| Formula | Case | Functional | Remark | Result |
|---|---|---|---|---|
| the gas-phase dissociative electron attachment e⁻ + GaMe2(dmp) → GaMe2 + dmp⁻ | dmp: 3-dimethylaminopropyl | ωB97M-V//ωB97X-D3(BJ) | not checked against measurements | thermochemical threshold energy at 0 K 3.80 eV |
| Si–O bond scission by the HF2⁻ ion in water for the SiH3–OSiH3 cluster model of hydrogen silsesquioxane (HSQ) | 3 additional explicit H₂O, etchant at 1 mol L⁻¹, associative reaction path | r²SCAN-D4/SMD//B3LYP-D4 | this method missed its lab check | Gibbs energy barrier at 25 °C (largest rise from the reactants or any minimum reached first) 56.2 kJ/mol; log10 of the Eyring rate per bond in s⁻¹ (25 °C, 1 mol/L of etchant) 3.0 |
| a-InGaZnO4 (cooling rate 3 K/ps) | Ga atom (bonded to 4 O; to 5 O without the defect; 1.98 Å from the defect) at an O vacancy (charge +2; the missing O was bonded to 1 Ga and 2 Zn; nearest metals Ga at 2.0 Å, Zn at 2.1 Å, Zn at 2.7 Å, Ga at 3.1 Å and Ga at 3.1 Å) | DFT (r2SCAN) | such values missed their lab check; a learned potential made the glass; the structure isn't a minimum in HSE06; includes a lasting rearrangement of the glass | quadrupole coupling C_Q of ⁷¹Ga 29.1 MHz; field-gradient asymmetry η 0.18 |
| monoclinic Ga2O3 | H(i)-Si(Ga) complex, charge 0, on the Ga site with 4 O at 1.84 to 1.87 Å, atom: O with 1 Si at 1.73 Å and 3 Ga at 2.06 to 2.26 Å, 1.7 Å from the defect | DFT (r2SCAN) | - | Bader charge of O (ground state) -1.47 e; change in the Bader charge of O (from the perfect crystal) -0.16 e |
| W(110) (clean surface) | reaction HfCp(NMe2)3 → C11H22HfN3* + H* (by C-H scission; HfCp(NMe2)3 = (cyclopentadienyl)tris(dimethylamido)hafnium) at a full inhibitor layer of iodoethane (bound by EtI → C2H4* + I* + ½ H2; 2.7 per nm²), less one molecule per cell,, lateral cell area: 1.48 nm² | optB88-vdW//r²SCAN+rVV10 | not checked against measurements; the inhibitors move aside, over an unknown barrier; the reference layer relaxed to a lower form | reaction energy (from the separated reactants to the adsorbed products) -1.67 eV |
| a free-standing (010) film of 2 cation layers cut from polar orthorhombic (Pca21) Hf0.5Zr0.5O2 | polar axis c, Hf and Zr in alternate planes, with 2 H2O taken up on each face per 27 Å² cell | HSE06 on r²SCAN+rVV10 geometries | not checked against measurements; sensitive to the arrangement of H; the k-mesh can miss a band edge | electron affinity (from the bulk band edge, mean of both faces) 2.08 eV |
| the gas-phase oxidative addition CuCl + SiH2Cl2 → CuH(SiHCl2)Cl | - | ωB97X-D3(BJ) | a species has a lower, rearranged form; the path may end in a higher isomer of the product; a species is a high-lying triplet, not what would really form | reaction entropy at 298 K and 1 bar -105.4 J/(mol K); zero-point contribution to the reaction enthalpy -7.6 kJ/mol |
| polar orthorhombic (Pca21) Hf0.5Zr0.5O2 with La on 12.5% of the cation sites, Si on 6.25% of the cation sites and compensating vacancies on 3.12% of the O sites | stress-free, one quasi-random Hf13Zr13La4Si2O62 cell | DFT (r2SCAN) | not checked against measurements | lattice constant a 5.365 Å; lattice constant b 5.127 Å; lattice constant c 5.143 Å |